First-principles data

We ran transition-state theory on r²SCAN+rVV10 on the reaction HBpin → B(pin)* + H* (HBpin = pinacolborane) on bare molybdenum(110) (in-plane cell area 1.12 nm², pressure of the gas 10 Pa) (remark: this method missed its lab check on sticking probabilities) and found that its log10 of the reverse rate constant in s⁻¹ at 250 °C is 10.2 and its log10 of the reactive uptake coefficient at 250 °C is 0.0.
When the reaction Hf(NMe2)4 → C8H23HfN4* + H* (by C-H scission; Hf(NMe2)4 = tetrakis(dimethylamido)hafnium) at a full inhibitor layer of butanethiol (bound by BuSH → C4H9S* + ½ H2; 5.7 per nm²), less one molecule per cell, on bare ruthenium(0001) (in-plane cell area 1.57 nm², pressure of the gas 10 Pa) is calculated with transition-state theory on r²SCAN+rVV10 (remark: not checked against measurements; a product has no bond to the surface, and might desorb; an unconfirmed saddle; with estimated vibrations), the log10 of the reverse rate constant in s⁻¹ at 250 °C is 2.4.
When the reaction N-H* + Hf(NMe2)4 → N-Hf(NMe2)3* + HNMe2 (Hf(NMe2)4 = tetrakis(dimethylamido)hafnium) on AlN(0001), with NH2 on three in four of the top Al atoms and NH3 on the rest (1.00 nm² cell, gas at 10 Pa) is calculated with transition-state theory on ωB97M-V//r²SCAN+rVV10 (remark: r2SCAN+rVV10 missed its lab check on sticking probabilities; crowded by its periodic images; includes a surface proton's move; the polar slab has an unscreened field), the log10 of the reverse rate constant in s⁻¹ at 250 °C is 12.7.
When the reaction WF6 → WF5* + F* at a full inhibitor layer of aniline (bound by aniline → C6H6N* + ½ H2; 4.5 per nm²), less one molecule per cell, on pristine TiN(100) (in-plane cell area 1.78 nm², pressure of the gas 10 Pa) is calculated with transition-state theory on r²SCAN+rVV10 (remark: not checked against measurements; from a constrained structure, not a true saddle; the rate leaves out the wait in a deeper state, so may be far too fast; the top may be a constrained point on the way into the layer; with estimated vibrations), the log10 of the reverse rate constant in s⁻¹ at 400 °C is -11.2 and the log10 of the reactive uptake coefficient at 400 °C is -0.9.
When the reaction [C2H5O]* + Hf(NMe2)4 → NMe2* + [C2H5O]Hf(NMe2)3 (Hf(NMe2)4 = tetrakis(dimethylamido)hafnium) at a full inhibitor layer of ethanol (bound by EtOH + OH* → C2H5O* + H2O; 5.4 per nm²) on amorphous Al2O3 with 7.2 OH/nm² (in-plane cell area 1.11 nm², pressure of the gas 10 Pa) is calculated with transition-state theory on HSE06-D3(BJ)//r²SCAN+rVV10 (remark: not checked against measurements; from a constrained structure, not a true saddle; in the adsorbed product the ligand only bridges to the surface; one patch of a glass that a learned potential made; the products lie above the transition state; the slab has a lower form; with estimated vibrations), the log10 of the reverse rate constant in s⁻¹ at 250 °C is 9.4.
When the reaction [C4H9O3P]H* + MoO2Cl2 → [C4H9O3P]MoO2Cl* + HCl at a full inhibitor layer of butylphosphonic acid (bound by BuPO3H2 + OH* → PC4H10O3* + H2O; 3.4 per nm²) on amorphous SiO2 with 4.1 OH/nm² (in-plane cell area 1.45 nm², pressure of the gas 10 Pa) is calculated with transition-state theory on ωB97M-V//r²SCAN+rVV10 (remark: not checked against measurements; a chelated product may be lower; one patch of a glass that a learned potential made; the slab has a lower form; with estimated vibrations), the log10 of the reverse rate constant in s⁻¹ at 400 °C is 11.3.
When the reaction Zr(NMe2)4 → Zr(NMe2)3* + NMe2* (Zr(NMe2)4 = tetrakis(dimethylamido)zirconium) at a full inhibitor layer of (dimethylamino)trimethylsilane (bound by SiMe3(NMe2) + H* → SiC3H9* + C2H7N; 3.0 per nm²) on m-ZrO2(-111) hydroxylated with 4.5 bridging OH nm⁻² (in-plane cell area 1.33 nm², pressure of the gas 10 Pa) is calculated with transition-state theory on ωB97M-V//r²SCAN+rVV10 (remark: not checked against measurements; a higher saddle may lie on the way; from a constrained structure, not a true saddle; other bonds change too; with estimated vibrations), the log10 of the reverse rate constant in s⁻¹ at 250 °C is -4.0.
We ran transition-state theory on r²SCAN+rVV10 on the reaction RuO4 → RuO3* + O* at a full inhibitor layer of aniline (bound by aniline → C6H6N* + ½ H2; 5.4 per nm²), less one molecule per cell, on bare copper(111) (in-plane cell area 1.48 nm², pressure of the gas 10 Pa) (remark: not checked against measurements; from a constrained structure, not a true saddle; the rate leaves out the wait in a deeper state, so may be far too fast; the top may be a constrained point on the way into the layer; with estimated vibrations) and found that its log10 of the reverse rate constant in s⁻¹ at 250 °C is -12.0 and its log10 of the reactive uptake coefficient at 250 °C is -6.5.
We ran transition-state theory on rev-vdW-DF2//r²SCAN+rVV10 on the reaction HfI4 → HfI4* (between the inhibitors) at a full inhibitor layer of (dimethylamino)trimethylsilane (bound by SiMe3(NMe2) → SiC5H14N* + ½ H2; 2.0 per nm²) on bare tungsten(110) (in-plane cell area 1.48 nm², pressure of the gas 10 Pa) (remark: not checked against measurements; from a constrained structure, not a true saddle; other bonds change too; the inhibitors move aside, over an unknown barrier; the top may be a constrained point on the way into the layer; with estimated vibrations) and found that its log10 of the reverse rate constant in s⁻¹ at 250 °C is -8.1.
When the reaction [C2H3O2]* + MoCl5 → Cl* + [C2H3O2]MoCl4* at a full inhibitor layer of acetic acid (bound by AcOH → C2H3O2* + ½ H2; 7.2 per nm²) on bare platinum(111) (in-plane cell area 1.67 nm², pressure of the gas 10 Pa) is calculated with transition-state theory on r²SCAN+rVV10 (remark: not checked against measurements; a product has no bond to the surface, and might desorb; an unconfirmed saddle; each molecule is taken to wait as the bound ion; with estimated vibrations), the log10 of the reverse rate constant in s⁻¹ at 400 °C is -6.7.
When the reaction O-H* + Hf(OtBu)4 → O-Hf(OtBu)3* + tBuOH (Hf(OtBu)4 = tetrakis(tert-butoxo)hafnium) at a full inhibitor layer of acetic acid (bound by AcOH + OH* → C2H3O2* + H2O; 6.7 per nm²), less one molecule per cell, on amorphous HfO2 with 6.7 OH/nm² (in-plane cell area 1.19 nm², pressure of the gas 10 Pa) is calculated with transition-state theory on ωB97M-V//r²SCAN+rVV10 (remark: not checked against measurements; a higher saddle may lie on the way; a surface atom is drawn up, over an unknown barrier; an unconfirmed saddle; one patch of a glass that a learned potential made; with estimated vibrations), the log10 of the reverse rate constant in s⁻¹ at 250 °C is 10.0 and the log10 of the reactive uptake coefficient at 250 °C is -8.1.
When the reaction N-H* + SiH2I2 → N-SiH2I* + HI on amorphous Si3N4 with 4.3 NH2 and 4.3 NH per nm² (1.16 nm² cell, gas at 10 Pa) is calculated with transition-state theory on optB88-vdW//r²SCAN+rVV10 (remark: r2SCAN+rVV10 missed its lab check on sticking probabilities; its edge-sharing tetrahedra may be unusually reactive; one patch of a glass that a learned potential made; the adsorbed by-product has given its proton to another atom; the slab has a lower form), the log10 of the reverse rate constant in s⁻¹ at 250 °C is 3.5.
When the reaction HfI4 → HfI3* + I* on bare cubic TaN(100), distorted (in-plane cell area 1.54 nm², pressure of the gas 10 Pa) is calculated with transition-state theory on optB88-vdW//r²SCAN+rVV10 (remark: r2SCAN+rVV10 missed its lab check on sticking probabilities; its electronic state is in doubt; the ideal slab's distortion is peculiar to this cell; the product is barely a minimum), the log10 of the reverse rate constant in s⁻¹ at 250 °C is 11.9.
We ran transition-state theory on ωB97M-V//r²SCAN+rVV10 on the reaction BCl3 → BCl2* + Cl* (with further changes of bonds, opening one of the surface's Si-Ge bonds) on Si0.5Ge0.5(100)-(2×1), with one Cl on each dimer atom (1.22 nm² cell, gas at 10 Pa) (remark: r2SCAN+rVV10 missed its lab check on sticking probabilities; one random arrangement of the alloy; other bonds change too) and found that its log10 of the reverse rate constant in s⁻¹ at 250 °C is 6.2.
We ran transition-state theory on r²SCAN+rVV10 on the reaction [C4H12NSi]H* + MoO2Cl2 → [C4H12NSi]MoO2Cl* + HCl at a full inhibitor layer of bis(dimethylamino)dimethylsilane (bound by SiMe2(NMe2)2 + 2 H* → SiC4H13N* + C2H7N; 2.0 per nm²) on W native oxide, modeled as a-WO3 with 4.1 OH/nm² (in-plane cell area 1.46 nm², pressure of the gas 10 Pa) (remark: not checked against measurements; a product has no bond to the surface, and might desorb; from a constrained structure, not a true saddle; one patch of a glass that a learned potential made; other bonds change too; the reference layer relaxed to a lower form; with estimated vibrations) and found that its log10 of the reverse rate constant in s⁻¹ at 400 °C is 9.0.